formula; space group; system; theory; remark; result
CrMn₃Zn₄ intermetallic; P4/mmm; -; DFT (r2SCAN); "not the ground state; doubtful"; "N(E) within ~0.2 eV of EF 0.584 states/eV per atom; spin polarization near the Fermi level -35.59 %"
VNbCN; R3m; on the lattice of TaNbCN; revTPSS; -; "N(E) within ~0.2 eV of EF 0.475 states/eV per atom; ⟨vF⟩ 4.146 10⁵ m/s"
Pb₂CGe; R3m; -; DFT-PBEsol; -; "N(E) within ~0.2 eV of EF 0.392 states/eV per atom; ⟨vF⟩ 8.852 10⁵ m/s"
niobium germanide Nb₃Ge; Pm3̄m; -; DFT-PBEsol; doubtful: the k-mesh, or the interpolation on it, may be too coarse; "N(E) within ~0.2 eV of EF 0.895 states/eV per atom; ⟨vF⟩ 3.321 10⁵ m/s"
cobalt silver aluminum phosphide Co₂Ag₂AlP; P3m1; -; DFT-PBE; -; N(E) within ~0.2 eV of EF 0.701 states/eV per atom
strontium bismuth niobium oxide Sr₂BiNbO₆; P4/mmm; -; r2SCAN+rVV10; -; N(E) within ~0.2 eV of EF 0.124 states/eV per atom
ScNbMnCo intermetallic; P4mm; on the lattice of ScVMnCo; DFT-PBEsol; doubtful; N(E) within ~0.2 eV of EF 0.410 states/eV per atom
tungsten molybdenum nitride WMoN₂; P3m1; +1% uniaxial strain along [11-20]; DFT-PBEsol; -; N(E) within ~0.2 eV of EF 0.682 states/eV per atom
Ti₂CCl₂; P3̄m1; -; rVV10; -; N(E) within ~0.2 eV of EF 0.325 states/eV per atom
PdPtSi; P-62m; -; LAK; -; N(E) within ~0.2 eV of EF 0.169 states/eV per atom
TaSi₄C₅; Imm2; -; DFT-PBEsol; -; N(E) within ~0.2 eV of EF 0.190 states/eV per atom
tin tungsten telluride SnWTe₄; P6̄m2; -; DFT (LDA); -; N(E) within ~0.2 eV of EF 0.390 states/eV per atom
B20 NiSi; P2₁3; -0.8% biaxial strain in the (001) plane; DFT (LDA); -; "N(E) within ~0.2 eV of EF 0.317 states/eV per atom; E_strain 0.731 meV/atom; average in-plane stress (tensile positive) -1.154 GPa"
Lu₂SbBi; R3̄m; -; PBE+D3; -; "N(E) within ~0.2 eV of EF 0.151 states/eV per atom; ⟨vF⟩ 7.358 10⁵ m/s"
BaNiSnTe4; I-4; -; DFT-PBE; -; N(E) within ~0.2 eV of EF 0.415 states/eV per atom
barium calcium silicide Ba₂CaSi₆; P3̄m1; -; DFT (r2SCAN); -; N(E) within ~0.2 eV of EF 0.273 states/eV per atom
zirconium tin selenide ZrSnSe₄; -; atomically thin sheet, +1% biaxial strain in its plane; RPBE; -; N(E) within ~0.2 eV of EF 0.189 states/eV per atom
CoPtNi2Si4; Pm; +2.4% biaxial strain in the (001) plane; DFT (LDA); -; "N(E) within ~0.2 eV of EF 0.280 states/eV per atom; E_strain 14.08 meV/atom; average in-plane stress (tensile positive) 7.308 GPa"
tin zirconium germanide SnZr₃Ge₄; P4̄3m; -; DFT (r2SCAN); doubtful; N(E) within ~0.2 eV of EF 0.155 states/eV per atom
Pt₃Se₄Te₂; P3̄m1; -0.75% biaxial strain in the (0001) plane; PBE+D3(BJ); doubtful: the k-mesh, or the interpolation on it, may be too coarse; N(E) within ~0.2 eV of EF 0.312 states/eV per atom
Pt₂CuAl₆ intermetallic; P3̄m1; at 2 GPa; DFT (r2SCAN); -; N(E) within ~0.2 eV of EF 0.325 states/eV per atom
vanadium hafnium silicide V₂HfSi; Fm3̄m; +1% uniaxial strain along [001]; DFT-PBEsol; doubtful; "N(E) within ~0.2 eV of EF 0.963 states/eV per atom; ⟨vF⟩ 1.886 10⁵ m/s; E_strain 0.150 meV/atom; tension-positive uniaxial stress 0.407 GPa"
Sn₄C₃Ge; Amm2; -; rev-vdW-DF2; -; N(E) within ~0.2 eV of EF 0.076 states/eV per atom
B2 MgAu; Pm-3m; -; revPBE; -; "N(E) within ~0.2 eV of EF 0.293 states/eV per atom; ⟨vF⟩ 13.28 10⁵ m/s"
B2 TiAl; Pm-3m; -; DFT (r2SCAN); -; "N(E) within ~0.2 eV of EF 0.954 states/eV per atom; ⟨vF⟩ 3.152 10⁵ m/s"
TaWS₂Se₂; -; atomically thin sheet, +1.6% uniaxial strain in its plane, at right angles to a shortest lattice vector; PBE+SOC; -; N(E) within ~0.2 eV of EF 0.450 states/eV per atom
zirconium titanium nitride ZrTiN₂; R3̄m; -; PBE+SOC; -; N(E) within ~0.2 eV of EF 0.403 states/eV per atom
indium gallium selenide InGaSe₃; I4/mcm; -; DFT-PBEsol; -; N(E) within ~0.2 eV of EF 0.554 states/eV per atom
Ca4Ag2PbBi; R-3m; -; DFT-PBEsol; -; N(E) within ~0.2 eV of EF 0.287 states/eV per atom
bcc Nb; -; -; DFT (r2SCAN); -; "N(E) within ~0.2 eV of EF 1.448 states/eV per atom; ⟨vF⟩ 5.855 10⁵ m/s"
delta-TaNi₃; -; -; DFT (r2SCAN); -; N(E) within ~0.2 eV of EF 0.590 states/eV per atom
AlW₃Mo₄ intermetallic; P2; -; r2SCAN+rVV10; -; N(E) within ~0.2 eV of EF 0.510 states/eV per atom